First-principles data

Q: What does r2SCAN+rVV10 give for a short-circuited Mo(111)/Hf0.5Zr0.5O2(001)/Mo(111) capacitor with a polar Pca2_1 film (8 cation planes thick, ordered alloy, bcc Mo strained to fit the film, abrupt single-domain model, polarization counted from cubic fluorite) (remark: not checked against measurements; the electrode is strained by up to 6.3%; an electrode reconstructed)?
A: The zero-field out-of-plane polarisation of the structure at the film centre, referenced to the cubic fluorite phase is 64.4 μC/cm², the D-field in the middle of the film is 66.5 μC/cm² and the relative change in out-of-plane lattice spacing from bulk to film center at the same in-plane lattice is -0.4 %.

Q: What does r2SCAN+rVV10 give for a shorted parallel-plate capacitor made of (0001)-oriented WZ AlN and (111)-oriented, titanium-terminated TiN electrodes (8 cation planes thick, rock-salt TiN strained to fit the film, abrupt single-domain model) (remark: not checked against measurements)?
A: The zero-field Pz of the mid-film structure (layered hexagonal reference) is 136.2 μC/cm², the relative change in out-of-plane lattice spacing from bulk to film center at the same in-plane lattice is 0.1 % and the mean bulk cation–anion polar displacement along the out-of-plane direction is 0.59 angstrom.

Task: estimate the r2SCAN+rVV10 result for (0001)-oriented wurtzite GaN between short-circuited (110)-oriented MoSi2 electrodes (8 cation planes thick, tetragonal MoSi2 strained to fit the film, single domain) (remark: not checked against measurements; the electrode is strained by up to 5.8%; an electrode reconstructed; an interface reacted).
Answer: zero-field Pz of the mid-film structure (layered hexagonal reference) 135.2 μC/cm², D-field in the middle of the film 137.1 μC/cm² and relative change in out-of-plane lattice spacing from bulk to film center at the same in-plane lattice 0.0 %

Task: estimate the r2SCAN+rVV10 result for FE Hf0.5Zr0.5O2(001) (Pca2_1) between Si-terminated MoSi2(001) plates with no voltage across them (8 cation planes thick, ordered alloy, tetragonal MoSi2 strained to fit the film, abrupt single-domain model, polarization counted from cubic fluorite) (remark: not checked against measurements).
Answer: zero-field out-of-plane polarisation of the structure at the film centre, referenced to the cubic fluorite phase 63.2 μC/cm², D-field in the middle of the film 65.0 μC/cm², relative change in out-of-plane lattice spacing from bulk to film center at the same in-plane lattice -0.4 % and mean bulk cation–anion polar displacement along the out-of-plane direction 0.29 angstrom

Q: What does r2SCAN+rVV10 give for a shorted capacitor of tetragonal (P4mm) BaTiO3 (001) between TiC(001) electrodes (16 cation planes thick, ending in TiO2 below and BaO above, rock-salt TiC strained to fit the film, abrupt single-domain model, polarized away from the top interface) (remark: not checked against measurements; the electrode is strained by up to 8.2%; carriers spilled into the film in r2SCAN+rVV10, so barriers and fields reflect a pinned band edge, not the interface)?
A: The out-of-plane zero-field polarization of the structure at the film center is 33.8 μC/cm².

Task: estimate the r2SCAN+rVV10 result for a shorted capacitor of polar (Pca21) HfO2 (001) between Ru(0001) electrodes (8 cation planes thick, hcp Ru strained to fit the film, abrupt single-domain model, polarization counted from cubic fluorite) (remark: not checked against measurements; the electrode is strained by up to 6.4%).
Answer: zero-field out-of-plane polarisation of the structure at the film centre, referenced to the cubic fluorite phase 58.4 μC/cm², D-field in the middle of the film 59.0 μC/cm² and relative change in out-of-plane lattice spacing from bulk to film center at the same in-plane lattice -0.2 %

Q: What does r2SCAN+rVV10 give for a shorted parallel-plate capacitor made of (0001)-oriented WZ AlN and (100)-oriented, oxygen-terminated RuO2 electrodes (8 cation planes thick, rutile RuO2 strained to fit the film, single domain) (remark: not checked against measurements; an electrode reconstructed; an interface reacted)?
A: The zero-field Pz of the mid-film structure (layered hexagonal reference) is 130.8 μC/cm², the D-field in the middle of the film is 127.3 μC/cm² and the relative change in out-of-plane lattice spacing from bulk to film center at the same in-plane lattice is -0.5 %.

Task: estimate the r2SCAN+rVV10 result for a zero-bias junction of FE ZrO2(111) (Pca2_1) with N-terminated WN(0001) on both sides (6 cation planes thick, NiAs-type WN strained to fit the film, abrupt single-domain model, polarization counted from cubic fluorite) (remark: not checked against measurements; an electrode reconstructed).
Answer: zero-field out-of-plane polarisation of the structure at the film centre, referenced to the cubic fluorite phase 16.9 μC/cm², D-field in the middle of the film 13.9 μC/cm² and relative change in out-of-plane lattice spacing from bulk to film center at the same in-plane lattice 0.3 %

Task: estimate the r2SCAN+rVV10 result for FE Hf0.5Zr0.5O2(001) (Pca2_1) between Si-terminated CoSi2(001) plates with no voltage across them (8 cation planes thick, ordered alloy, fluorite-type CoSi2 strained to fit the film, abrupt single-domain model, polarization counted from cubic fluorite) (remark: not checked against measurements; the electrode is strained by up to 5.1%).
Answer: zero-field out-of-plane polarisation of the structure at the film centre, referenced to the cubic fluorite phase 55.1 μC/cm², D-field in the middle of the film 54.9 μC/cm² and relative change in out-of-plane lattice spacing from bulk to film center at the same in-plane lattice 0.0 %

Task: estimate the r2SCAN+rVV10 result for the Pt(111)/w-Al0.67Sc0.33N(0001)/Pt(111) capacitor in short circuit (8 cation planes thick, ordered alloy with zigzag chains of the rarer cation, at +1% biaxial strain, fcc Pt strained to fit the film, abrupt single-domain model) (remark: not checked against measurements).
Answer: zero-field Pz of the mid-film structure (layered hexagonal reference) 100.5 μC/cm², D-field in the middle of the film 101.1 μC/cm², relative change in out-of-plane lattice spacing from bulk to film center at the same in-plane lattice 0.1 % and mean bulk cation–anion polar displacement along the out-of-plane direction 0.47 angstrom

Q: What does r2SCAN+rVV10 give for a short-circuited Ir(111)/Hf0.5Zr0.5O2(001)/Ir(111) capacitor with a polar Pca2_1 film (8 cation planes thick, ordered alloy, fcc Ir strained to fit the film, abrupt single-domain model, polarization counted from cubic fluorite) (remark: not checked against measurements; the electrode is strained by up to 6.7%)?
A: The zero-field out-of-plane polarisation of the structure at the film centre, referenced to the cubic fluorite phase is 58.0 μC/cm², the D-field in the middle of the film is 58.2 μC/cm² and the relative change in out-of-plane lattice spacing from bulk to film center at the same in-plane lattice is -0.3 %.

Q: What does r2SCAN+rVV10 give for a polar tetragonal (P4mm) PbTiO3(001) slab between the (001) faces of two short-circuited aluminum electrodes (17 cation planes thick, ending in TiO2, fcc Al strained to fit the film, abrupt single-domain model) (remark: not checked against measurements; carriers spilled into the film in r2SCAN+rVV10, so barriers and fields reflect a pinned band edge, not the interface)?
A: The out-of-plane zero-field polarization of the structure at the film center is 85.0 μC/cm².

Task: estimate the r2SCAN+rVV10 result for a shorted parallel-plate capacitor made of (0001)-oriented WZ Zn0.67Mg0.33O and (111)-oriented, nitrogen-terminated TaN electrodes (8 cation planes thick, ordered alloy with zigzag chains of the rarer cation, rock-salt TaN strained to fit the film, abrupt single-domain model) (remark: not checked against measurements; an electrode reconstructed; carriers spilled into the film in r2SCAN+rVV10, so barriers and fields reflect a pinned band edge, not the interface).
Answer: zero-field Pz of the mid-film structure (layered hexagonal reference) 83.9 μC/cm²

Task: estimate the r2SCAN+rVV10 result for the Au(111)/w-Al0.67Sc0.33N(0001)/Au(111) capacitor in short circuit (8 cation planes thick, ordered alloy with zigzag chains of the rarer cation, fcc Au strained to fit the film, abrupt single-domain model) (remark: not checked against measurements; an electrode reconstructed).
Answer: zero-field Pz of the mid-film structure (layered hexagonal reference) 100.6 μC/cm², D-field in the middle of the film 98.5 μC/cm² and relative change in out-of-plane lattice spacing from bulk to film center at the same in-plane lattice -0.6 %

Task: estimate the r2SCAN+rVV10 result for a shorted Hf0.5Zr0.5O2-based FeCAP (Pca21 phase, (111) orientation) with Pt(111) electrodes (6 cation planes thick, ordered alloy, fcc Pt strained to fit the film, abrupt single-domain model, polarization counted from cubic fluorite) (remark: not checked against measurements; an electrode reconstructed).
Answer: zero-field out-of-plane polarisation of the structure at the film centre, referenced to the cubic fluorite phase 32.0 μC/cm², D-field in the middle of the film 32.1 μC/cm² and relative change in out-of-plane lattice spacing from bulk to film center at the same in-plane lattice 0.0 %

Task: estimate the r2SCAN+rVV10 result for tetragonal-phase (P4mm) PbTiO3(001) with SrO-terminated SrRuO3(001) top and bottom contacts shorted together (21 cation planes thick, ending in TiO2, cubic perovskite SrRuO3 strained to fit the film, abrupt single-domain model) (remark: not checked against measurements; carriers spilled into the film in r2SCAN+rVV10, so barriers and fields reflect a pinned band edge, not the interface).
Answer: out-of-plane zero-field polarization of the structure at the film center 53.3 μC/cm²

Q: What does r2SCAN+rVV10 give for a shorted capacitor of tetragonal (P4mm) PbTiO3 (001) between Pt(001) electrodes (25 cation planes thick, ending in PbO, fcc Pt strained to fit the film, abrupt single-domain model) (remark: not checked against measurements)?
A: The out-of-plane zero-field polarization of the structure at the film center is 89.8 μC/cm², the D-field in the middle of the film is 89.4 μC/cm², the relative change in out-of-plane lattice spacing from bulk to film center at the same in-plane lattice is -0.2 % and the mean bulk cation–anion polar displacement along the out-of-plane direction is 0.41 angstrom.

Task: estimate the r2SCAN+rVV10 result for (0001)-oriented wurtzite GaN between short-circuited (110)-oriented CoAl electrodes (8 cation planes thick, CsCl-type CoAl strained to fit the film, abrupt single-domain model) (remark: not checked against measurements).
Answer: zero-field Pz of the mid-film structure (layered hexagonal reference) 135.9 μC/cm², relative change in out-of-plane lattice spacing from bulk to film center at the same in-plane lattice 0.0 % and mean bulk cation–anion polar displacement along the out-of-plane direction 0.64 angstrom

Task: estimate the r2SCAN+rVV10 result for a shorted parallel-plate capacitor made of (0001)-oriented WZ Al0.67Sc0.33N and (001)-oriented, aluminum-terminated RuAl electrodes (8 cation planes thick, ordered alloy with zigzag chains of the rarer cation, CsCl-type RuAl strained to fit the film, abrupt single-domain model) (remark: not checked against measurements; the electrode is strained by up to 5.5%).
Answer: zero-field Pz of the mid-film structure (layered hexagonal reference) 106.6 μC/cm², D-field in the middle of the film 106.7 μC/cm² and relative change in out-of-plane lattice spacing from bulk to film center at the same in-plane lattice 0.1 %

Q: What does r2SCAN+rVV10 give for a shorted parallel-plate capacitor made of (0001)-oriented WZ AlN and (001)-oriented, aluminum-terminated NiAl electrodes (8 cation planes thick, CsCl-type NiAl strained to fit the film, abrupt single-domain model) (remark: not checked against measurements; the electrode is strained by up to 6.0%)?
A: The zero-field Pz of the mid-film structure (layered hexagonal reference) is 137.6 μC/cm², the D-field in the middle of the film is 139.9 μC/cm² and the relative change in out-of-plane lattice spacing from bulk to film center at the same in-plane lattice is 0.2 %.

Task: estimate the r2SCAN+rVV10 result for a short-circuited Nb(110)/Hf0.5Zr0.5O2(001)/Nb(110) capacitor with a polar Pca2_1 film (8 cation planes thick, ordered alloy, bcc Nb strained to fit the film, abrupt single-domain model, polarization counted from cubic fluorite) (remark: not checked against measurements).
Answer: zero-field out-of-plane polarisation of the structure at the film centre, referenced to the cubic fluorite phase 53.7 μC/cm², D-field in the middle of the film 53.1 μC/cm², relative change in out-of-plane lattice spacing from bulk to film center at the same in-plane lattice -0.1 % and mean bulk cation–anion polar displacement along the out-of-plane direction 0.29 angstrom

Q: What does r2SCAN+rVV10 give for the Pt(001)/w-AlN(0001)/Pt(001) capacitor in short circuit (8 cation planes thick, fcc Pt strained to fit the film, abrupt single-domain model) (remark: not checked against measurements)?
A: The zero-field Pz of the mid-film structure (layered hexagonal reference) is 135.6 μC/cm², the D-field in the middle of the film is 136.0 μC/cm², the relative change in out-of-plane lattice spacing from bulk to film center at the same in-plane lattice is 0.0 % and the mean bulk cation–anion polar displacement along the out-of-plane direction is 0.59 angstrom.

Task: estimate the r2SCAN+rVV10 result for a shorted capacitor of tetragonal (P4mm) PbZr0.5Ti0.5O3 (001) between VO2-ended SrVO3(001) electrodes (17 cation planes thick, ending in PbO, ordered alloy, cubic perovskite SrVO3 strained to fit the film, abrupt single-domain model) (remark: not checked against measurements; a band edge is near the Fermi level in r2SCAN+rVV10, so carriers may spill into the film).
Answer: out-of-plane zero-field polarization of the structure at the film center 75.6 μC/cm²

Q: What does r2SCAN+rVV10 give for a shorted capacitor of wurtzite Al0.67Sc0.33N (0001) between Al(111) electrodes (8 cation planes thick, ordered alloy with zigzag chains of the rarer cation, fcc Al strained to fit the film, abrupt single-domain model, with 1/3 H added for each outermost cation at its top interface, polarized away from the top interface) (remark: not checked against measurements; an electrode reconstructed)?
A: The zero-field Pz of the mid-film structure (layered hexagonal reference) is 107.6 μC/cm², the D-field in the middle of the film is 108.1 μC/cm² and the relative change in out-of-plane lattice spacing from bulk to film center at the same in-plane lattice is 0.1 %.

Q: What does r2SCAN+rVV10 give for a shorted capacitor of wurtzite Al0.75Y0.25N (0001) between N-ended TaN(111) electrodes (8 cation planes thick, ordered alloy with zigzag chains of the rarer cation, rock-salt TaN strained to fit the film, abrupt single-domain model) (remark: not checked against measurements; the electrode is strained by up to 7.8%; an electrode reconstructed)?
A: The zero-field Pz of the mid-film structure (layered hexagonal reference) is 117.3 μC/cm², the D-field in the middle of the film is 118.1 μC/cm² and the relative change in out-of-plane lattice spacing from bulk to film center at the same in-plane lattice is 0.2 %.

Q: What does r2SCAN+rVV10 give for the Mo(111)/w-AlN(0001)/Mo(111) capacitor in short circuit (8 cation planes thick, bcc Mo strained to fit the film, abrupt single-domain model) (remark: not checked against measurements; an electrode reconstructed)?
A: The zero-field Pz of the mid-film structure (layered hexagonal reference) is 135.2 μC/cm², the D-field in the middle of the film is 135.1 μC/cm² and the relative change in out-of-plane lattice spacing from bulk to film center at the same in-plane lattice is 0.0 %.

Q: What does r2SCAN+rVV10 give for a polar tetragonal (P4mm) PbTiO3(001) slab between the (001) faces of two short-circuited vanadium electrodes (17 cation planes thick, ending in TiO2, bcc V strained to fit the film, abrupt single-domain model) (remark: not checked against measurements; the electrode is strained by up to 7.9%; carriers spilled into the film in r2SCAN+rVV10, so barriers and fields reflect a pinned band edge, not the interface)?
A: The out-of-plane zero-field polarization of the structure at the film center is 87.8 μC/cm².

Task: estimate the r2SCAN+rVV10 result for a shorted parallel-plate capacitor made of (0001)-oriented WZ Ga0.67Sc0.33N and (111)-oriented, titanium-terminated TiN electrodes (8 cation planes thick, ordered alloy with zigzag chains of the rarer cation, rock-salt TiN strained to fit the film, single domain) (remark: not checked against measurements; an interface reacted).
Answer: zero-field Pz of the mid-film structure (layered hexagonal reference) 113.9 μC/cm², D-field in the middle of the film 111.6 μC/cm² and relative change in out-of-plane lattice spacing from bulk to film center at the same in-plane lattice 0.4 %

Task: estimate the r2SCAN+rVV10 result for a shorted capacitor of wurtzite Al0.67Sc0.33N (0001) between Ti-ended TiN(111) electrodes (8 cation planes thick, ordered alloy with zigzag chains of the rarer cation, rock-salt TiN strained to fit the film, abrupt single-domain model, with 1 N added for each outermost cation at its top interface, polarized away from the top interface) (remark: not checked against measurements; the electrode is strained by up to 5.6%; an electrode reconstructed).
Answer: zero-field Pz of the mid-film structure (layered hexagonal reference) 104.1 μC/cm², D-field in the middle of the film 102.9 μC/cm² and relative change in out-of-plane lattice spacing from bulk to film center at the same in-plane lattice -0.2 %

Q: What does r2SCAN+rVV10 give for a shorted parallel-plate capacitor made of (0001)-oriented WZ Al0.67Sc0.33N and (111)-oriented, nitrogen-terminated TaN electrodes (8 cation planes thick, ordered alloy with zigzag chains of the rarer cation, rock-salt TaN strained to fit the film, abrupt single-domain model) (remark: not checked against measurements; the electrode is strained by up to 5.4%; an electrode reconstructed)?
A: The zero-field Pz of the mid-film structure (layered hexagonal reference) is 107.1 μC/cm², the D-field in the middle of the film is 106.9 μC/cm² and the relative change in out-of-plane lattice spacing from bulk to film center at the same in-plane lattice is 0.1 %.

Task: estimate the r2SCAN+rVV10 result for (001)-oriented m-HfO2 (P21/c) between two tungsten (110) electrodes shorted to each other (8 cation planes thick, clamped to the polar phase's lattice, twofold axis a along the polar phase's long axis, bcc W strained to fit the film, abrupt single-domain model) (remark: not checked against measurements).
Answer: zero-field out-of-plane polarisation of the structure at the film centre, referenced to the cubic fluorite phase 0.0 μC/cm², D-field in the middle of the film 0.1 μC/cm² and relative change in out-of-plane lattice spacing from bulk to film center at the same in-plane lattice 0.4 %

Q: What does r2SCAN+rVV10 give for tetragonal-phase (P4mm) BaTiO3(001) with SrO-terminated SrRuO3(001) top and bottom contacts shorted together (9 cation planes thick, ending in TiO2, cubic perovskite SrRuO3 strained to fit the film, abrupt single-domain model, polarity named as it started) (remark: not checked against measurements; the film is so thin that its interfaces distort its middle; the film lost most of its polarization as it relaxed)?
A: The out-of-plane zero-field polarization of the structure at the film center is 2.4 μC/cm², the D-field in the middle of the film is 2.1 μC/cm² and the relative change in out-of-plane lattice spacing from bulk to film center at the same in-plane lattice is -1.5 %.